r2SCAN meta-GGA gives hexagonal NbZrN2 (P-6m2) a phonon contribution to the basal-plane electrical resistivity at 300 K of 46.91 μΩ-cm, a phonon-induced electrical resistivity in the c direction at 300 K of 21.77 μΩ-cm, an electron-phonon interaction constant lambda of 0.568 and an average distance an electron travels between collisions at 300 K of 4.522 nm.
Experiment gives GaSb (zincblende, F-43m) at ambient pressure a band gap of 0.75 eV (300 K, direct). DFT (PBE) gives zinc-blende gallium antimonide (F-43m) (at 4 GPa) a theoretical band gap Eg of 0.55 eV.
DFT (PBEsol) gives tetragonal palladium oxide (P42/mmc) (at 15 GPa) a bulk elastic modulus of 250 GPa.
Experimentally, AgBr (phase not stated) at ambient pressure has a smallest direct gap of 4.44 eV (4.2 K, exciton peak plus binding energy, optical absorption). HSE06 hybrid DFT gives rock-salt silver bromide (Fm-3m) (at 6 GPa) a theoretical direct gap Eg,dir of 4.189 eV.